{"compound": "initially bare amorphous HfO2, after replacing 5.0 O per nm² by 2 Br each", "system": "reaction O(surface) + 2 HBr(g) → 2 Br(surface) + H2O(g), 1.20 nm² cell", "method": "RPBE//r²SCAN+rVV10", "remark": "not checked against measurements; a rebuilt layer, which a real surface needn't reach; one patch of a glass that a learned potential made", "integral reaction energy at this coverage, averaged from zero coverage [eV]": -0.60, "incremental reaction energy, averaged from 2.5 per nm² up to this coverage [eV]": -0.27}
{"compound": "clean (0001) surface of cobalt", "system": "reaction Mo(MeCp)(CO)2(NO) → O* + C8H7MoNO2* (Mo(MeCp)(CO)2(NO) = dicarbonyl(methylcyclopentadienyl)(nitrosyl)molybdenum), cell footprint 0.84 nm², gas pressure set to 10 Pa", "method": "transition-state theory on r²SCAN+rVV10", "remark": "this method missed its lab check on sticking probabilities; other bonds change too; with estimated vibrations", "activation energy for reaction out of the adsorbed state from the Arrhenius equation at 250 °C [eV]": 0.56, "log10 of the forward prefactor in s⁻¹ at 250 °C, with the adsorbed state as the initial state": 13.1, "log k (base 10, k in s⁻¹) for the surface reaction from the adsorbed state at 250 °C": 7.7, "log10 of the reverse rate constant in s⁻¹ at 250 °C": -14.2, "log10 of the reaction probability per surface collision at 250 °C": 0.0}
{"compound": "AlClF2 on the Al-terminated (100) surface of RuAl", "method": "RPBE//rev-vdW-DF2", "remark": "the same calculation in rev-vdW-DF2 missed its lab check", "ΔE_ads (negative for stable adsorption) [eV]": -2.10, "energy of formation from Al(s), HCl(g), HF(g) and H2(g) [eV]": -5.42}
{"compound": "a-InGaO (In:Ga = 1:1)", "system": "Ga atom (bonded to 4 O; to 5 O without the defect; 2.16 Å from the defect) at an O vacancy holding two H (charge +2; as one H on metal and a hydroxyl; the missing O was bonded to 1 In and 2 Ga; nearest metals In at 2.0 Å, Ga at 2.2 Å, Ga at 2.2 Å, Ga at 3.2 Å and In at 3.3 Å)", "method": "LAK on r²SCAN geometries", "remark": "such values missed their lab check; a learned potential made the glass; the structure isn't a minimum in HSE06", "⁷¹Ga quadrupolar coupling constant C_Q [MHz]": 28.7}
{"compound": "SiHOC(CH3)(CHC(CH3)(O))* → acac* + SiH* on Ni/Si-terminated NiSi(111)", "system": "acac: acetylacetonate", "method": "r²SCAN+rVV10//rev-vdW-DF2", "remark": "not checked against measurements", "reaction energy relative to isolated adsorbed species, without coadsorbate interactions [eV]": -0.90}
{"compound": "InGaZnO4 in the amorphous state", "system": "Zn atom (neighbours O at 1.93, 2.06, 2.11 and 2.44 Å; H at 1.71 Å; nearest metal Zn at 2.72 Å; 1.71 Å from the defect) at an O vacancy holding two H (charge 0; as two H on metals; the missing O was bonded to 2 In, 1 Ga and 1 Zn; nearest metals Ga at 2.1 Å, In at 2.2 Å, Zn at 2.3 Å, In at 2.5 Å and Zn at 3.2 Å)", "method": "LAK on r²SCAN geometries", "remark": "such values missed their lab check; a learned potential made the glass", "QCC C_Q for Zn-67 [MHz]": -14.2, "quadrupolar asymmetry parameter ηQ": 0.53}
{"compound": "amorphous In-Ga-Zn-O (In:Ga:Zn = 4:1:1)", "system": "H atom (of a hydroxyl; nearest O at 0.993 and 1.77 Å; its O has Ga at 2.00 Å (which has 6 O), In at 2.18 Å (6 O), In at 2.51 Å (6 O)) at interstitial H (charge +1; as a hydroxyl; nearest metals Ga at 2.4 Å, In at 2.6 Å, In at 2.6 Å, In at 2.9 Å and Ga at 3.2 Å)", "method": "LAK on r²SCAN geometries", "remark": "such values missed their lab check, which had only other elements; a learned potential made the glass", "C_Q (e²qQ/h) of ²H [MHz]": 0.208, "quadrupolar asymmetry parameter ηQ": 0.04}
{"compound": "heavily doped SiGe (F-43m) with 3.7% substitution of Ge by Sn ([Sn] = 8.7×10²⁰ cm⁻³)", "system": "neutral dopants arranged periodically in an ordered alloy, fixed undoped r2SCAN cell, without spin-orbit interaction", "method": "HSE06 on r²SCAN geometries", "remark": "not checked against measurements", "ratio of doped to pristine conduction band velocity where EF would lie with one electron per dopant, corrected for the array's zone folding": 1, "spectral weight retained by the unfolded CB at the energy that one electron per dopant would fill it to [%]": 99, "Sn contribution to the conduction band at the energy reached by filling it with one electron per dopant [%]": 2.1, "host CB weight on the substitution site before doping (at EF for one electron per dopant) [%]": 2.0}
{"compound": "CH2CHCHCH2* dissociation to CH2CHCHCH* + H* at the (10-11) surface of ruthenium", "method": "optB88-vdW//rev-vdW-DF2", "remark": "the same calculation in rev-vdW-DF2 missed its lab check", "forward activation barrier from the adsorbed reactant [eV]": 0.35, "transition-state energy referenced to the vapour-phase reactant [eV]": -2.17}
{"compound": "two-atom system of uncharged Ga and Tl in free space", "system": "energetically most favorable electronic state identified", "method": "scalar-relativistic r²SCAN", "HOMO energy at 0.35 Å [eV]": -3.87, "HOMO energy at 0.4 Å [eV]": -4.07, "HOMO energy at 0.45 Å [eV]": -5.28, "HOMO energy at 0.5 Å [eV]": -5.19, "HOMO energy at 0.6 Å [eV]": -5.40, "HOMO energy at 0.7 Å [eV]": -5.88}
{"compound": "oxidative addition Ni(PF3)3(g) + SiH2Cl2(g) → NiH(SiHCl2)(PF3)3(g)", "method": "collision-limit rate theory on PW6B95-D3(BJ)//ωB97X-D3(BJ)", "remark": "the same calculation in ωB97M-V missed its lab check on rates; no saddle was found, and the real rate may be far lower; may be far slower at low pressure; the bond is only partly broken in the product", "log10 of an upper limit on the rate constant (cm³ molecule⁻¹ s⁻¹) at 100 °C in the high-pressure limit": -9.6, "log10 of an upper limit on the rate constant (cm³ molecule⁻¹ s⁻¹) at 200 °C in the high-pressure limit": -9.7, "log10 of an upper limit on the rate constant (cm³ molecule⁻¹ s⁻¹) at 300 °C in the high-pressure limit": -10.3, "log10 of an upper limit on the rate constant (cm³ molecule⁻¹ s⁻¹) at 400 °C in the high-pressure limit": -11.0}
{"compound": "Ga2O3 in the amorphous state", "system": "O atom (bonded to 3 Ga; 3.62 Å from the defect) (the lower in coupling of 2 such) at an O vacancy holding one H (charge -1; as H on metal; the missing O was bonded to 3 Ga; nearest metals Ga at 1.7 Å, Ga at 1.8 Å, Ga at 2.5 Å, Ga at 3.0 Å and Ga at 3.7 Å)", "method": "HSE06 on r²SCAN geometries", "remark": "such values missed their lab check; a learned potential made the glass; metals trap two of the electrons, and in HSE06 such forms are almost never as stable as charge +1", "¹⁷O quadrupole coupling constant (C_Q) [MHz]": -6.47}
{"compound": "gaseous SbFBr2", "system": "name: dibromofluoroantimony", "method": "ωB97X-D3(BJ)", "zero point energy (ZPE) [eV]": 0.099}
{"compound": "α-Al2O3", "space_group": "R-3c", "system": "Cu on Al's site, charge 0, spin 1, about C3 symmetry, nucleus: O with 3 Al at 1.84 to 1.95 Å and 1 Cu at 1.93 Å, 1.93 Å from the atom with the most spin, mean of 3 alike", "method": "HSE06", "¹⁷O principal hyperfine coupling constant (smallest in magnitude) [MHz]": -14.2, "principal component of A(¹⁷O) with the second-largest magnitude [MHz]": -14.3, "largest-magnitude principal value of the ¹⁷O hyperfine tensor [MHz]": -53.3, "core spin-polarisation contribution to A_iso(¹⁷O) [MHz]": 10.0}
{"compound": "polar orthorhombic (Pca21) ZrO2 with N on 3.12% of the anion sites and compensating vacancies on 1.56% of the O sites", "system": "(001) film at -2% biaxial strain, Zr32O61N2 cell, single domain, axis 1 the long one and 3 along the polarization as counted from fluorite", "method": "r2SCAN", "remark": "not checked against measurements", "elastic stiffness constant C44 [GPa]": 84, "elastic stiffness constant C55 [GPa]": 90, "elastic stiffness constant C66 [GPa]": 130}
{"compound": "fragmentation of an isolated Ir(SiH3)(CO)2 molecule into Ir(CO)2⁻ and SiH3 upon electron attachment", "method": "r²SCAN-D4//ωB97X-D3(BJ)", "remark": "not checked against measurements", "0 K thermochemical limit for the reaction [eV]": 0.61}